rev-vdW-DF2 predicts that Si at the CSL interface of Cu(111) with two graphene layers (interfacial area of 0.66 nm² per solute, 12:13 surface-cell matching, rotated 16.1°, strains of -1.5% and -1.5% applied to the graphene) (remark: the same calculation in r2SCAN missed its lab check; an idealized interface, with no sites tried inside the graphene) has a W_sep(with solute) − W_sep(clean) per solute atom (Rice-Wang, solute on the graphene fracture surface) of 4.54 eV.
RPBE gives Cu at the coincidence interface between Rh(111) and bcc Ta(110) (0.75 nm² of interface per solute atom, supercell with 6:5 surface cells, rotation angle 19.5°, in-plane strains in Ta of -0.4% and -2.4%) (remark: the same calculation in r2SCAN missed its lab check; an idealized interface, with no sites tried inside the Ta; the conductor would break within itself first) a Rice-Wang change in cleavage work per impurity atom (negative when embrittling), impurity left on the Rh side of the cleaved interface of -0.21 eV.
RPBE predicts that S replacing Al at the Σ5 (310) symmetric tilt boundary about [001] in the θ phase CuAl₂ (solute concentration at the boundary of 1 atom/0.91 nm²) (remark: not checked against measurements) has a solute-induced change in the work of separation per solute atom in the Rice-Wang model, lowest-energy site on either fracture surface (negative = embrittling) of -1.06 eV.
r2SCAN predicts that Ta at the Σ17 (530)[001] STGB in bcc Mo (solute concentration at the boundary of 1 atom/0.87 nm²) (remark: only its sign was checked against measurements) has a free-surface minus interface segregation energy per solute atom (Rice-Wang, negative = embrittling), with the solute at its as-cleaved surface site of 0.18 eV and a change in ideal work of separation per area, solute remaining where cleavage leaves it of 0.03 J/m².
r2SCAN predicts that H at a Σ = 5 (001) twist boundary in fcc Cu (solute concentration at the boundary of 1 atom/0.64 nm²) (remark: only its sign was checked against measurements) has a solute-induced change in the work of separation per solute atom in the Rice-Wang model, lowest-energy site on either fracture surface (negative = embrittling) of -0.54 eV and a change in work of separation per unit area (solute at its most stable site on either fracture surface) of -0.14 J/m².
PBEsol gives interstitial hydrogen at the coincidence interface joining Si-terminated NiSi₂(111) and Ta-terminated WC-type TaN(0001) (one solute atom per 0.88 nm², with TaN strained -1% and -1% to fit a 7:12 surface-cell match at 10.9° rotation) (remark: the same calculation in r2SCAN missed its lab check; an idealized interface, with no sites tried inside the TaN; the conductor would break within itself first) a Rice-Wang change in work of separation per solute atom, solute on the NiSi₂ fracture surface (negative if embrittling) of 0.02 eV.
r2SCAN predicts that Cl at the Mo(110)/TaN(0001) coincidence interface with N-terminated WC-type TaN (one solute atom per 1.05 nm², with TaN strained 1.4% and -0.7% to fit a 15:14 surface-cell match at 0.4° rotation) (remark: this method missed its lab check; an idealized interface, with no sites tried inside the TaN; the fracture surfaces are metastable; the host has moments that may be an artifact) has a Rice-Wang change in work of separation per solute atom, solute on the TaN fracture surface (negative if embrittling) of -5.37 eV and a change in Griffith work of interfacial separation due to the solute, per unit area, solute on the TaN free surface after cleavage of -0.82 J/m².
r2SCAN predicts that nitrogen at the coincidence-lattice interface between Ru(0001) and the Ta-terminated (0001) face of WC-type TaN (one solute atom per 1.01 nm², with TaN strained 2.2% and 2.2% to fit a 16:13 surface-cell match at 13.9° rotation) (remark: this method missed its lab check; an idealized interface, with no sites tried inside the TaN; the host has moments that may be an artifact; the conductor would break within itself first) has a Rice-Wang change in cleavage work per impurity atom (negative when embrittling), impurity left on the Ru side of the cleaved interface of 0.02 eV and a change in the Griffith work of interfacial separation due to the solute (solute on the Ru fracture surface) of 0.00 J/m².
RPBE predicts that Mn at the Σ11 (113)[1-10] symmetric tilt grain boundary in fcc Rh (one solute atom per 0.84 nm²) (remark: only its sign in r2SCAN was checked against measurements) has a solute-induced change in the work of separation per solute atom in the Rice-Wang model, lowest-energy site on either fracture surface (negative = embrittling) of -0.06 eV.
RPBE gives C at the Ta-terminated Cu(111)/B1-TaN(111) coincidence interface (one solute atom per 0.72 nm², with TaN strained -2.3% and -2.3% to fit a 13:9 surface-cell match at 13.9° rotation) (remark: the same calculation in r2SCAN missed its lab check; an idealized interface, with no sites tried inside the TaN; the partner has distorted; the conductor would break within itself first) a Rice-Wang change in work of separation per solute atom, solute on the TaN fracture surface (negative if embrittling) of -1.20 eV.
r2SCAN gives interstitial C at the coincidence interface of Al-terminated θ-CuAl2(001) with Ti(0001) (1.08 nm² of interface per solute atom, supercell with 3:15 surface cells, rotation angle 15°, in-plane strains in Ti of 0.1% and -3.6%) (remark: this method missed its lab check; an idealized interface, with no sites tried inside the Ti; the partner has distorted; the host has moments that may be an artifact; the interface was relaxed in a higher electronic state; the conductor would break within itself first) a Rice-Wang change in cleavage work per impurity atom (negative when embrittling), impurity left on the Ti side of the cleaved interface of -0.02 eV and a change in the Griffith work of interfacial separation due to the solute (solute on the Ti fracture surface) of 0.00 J/m².
PBEsol predicts that C substituting for Si at the Σ5 (310)[001] symmetric tilt grain boundary in fluorite CoSi2 (one solute atom per 0.89 nm²) (remark: not checked against measurements; the fracture surfaces are metastable) has a free-surface minus interface segregation energy per solute atom (Rice-Wang, negative = embrittling), with the solute at its as-cleaved surface site of 0.07 eV.
RPBE gives O at the coincidence-site-lattice (CSL) interface of Cu(111) and trigonal Ta₂N(0001) with Ta termination (one solute atom per 0.72 nm², with Ta₂N strained -1.2% and -1.2% to fit a 13:9 surface-cell match at 13.9° rotation) (remark: the same calculation in r2SCAN missed its lab check; an idealized interface, with no sites tried inside the Ta2N; the conductor would break within itself first) a Rice-Wang change in work of separation per solute atom, solute on the Ta₂N fracture surface (negative if embrittling) of -2.46 eV.
RPBE predicts that interfacial Nb in the Mo(110)/Si₃N₄(0001) coincidence interface (beta polymorph of Si₃N₄) (one solute atom per 1.05 nm², with Si₃N₄ strained 3.6% and 1.5% to fit a 15:2 surface-cell match at 19.5° rotation) (remark: the same calculation in r2SCAN missed its lab check; an idealized interface, with no sites tried inside the Si3N4) has a Rice-Wang change in cleavage work per impurity atom (negative when embrittling), impurity left on the Mo side of the cleaved interface of 0.39 eV.
r2SCAN gives interstitial N at the coincidence interface of tetragonal WSi2(110) with Si-terminated 3C-SiC(111) (one solute atom per 0.71 nm², matched at 4:9 surface cells, rotated by 0.2°, SiC strained by -1.7% and -2.5%) (remark: this method missed its lab check; an idealized interface, with no sites tried inside the SiC) a Rice-Wang change in work of separation per solute atom, solute on the WSi₂ fracture surface (negative if embrittling) of -0.50 eV and a change in Griffith work of interfacial separation due to the solute, per unit area, solute on the WSi₂ free surface after cleavage of -0.11 J/m².
PBEsol gives tantalum at the Σ5 (210)[001] symmetric tilt grain boundary in fcc iridium (solute concentration at the boundary of 1 atom/0.83 nm²) (remark: only its sign in r2SCAN was checked against measurements; the fracture surfaces are metastable) a solute-induced change in the work of separation per solute atom in the Rice-Wang model, lowest-energy site on either fracture surface (negative = embrittling) of -0.13 eV.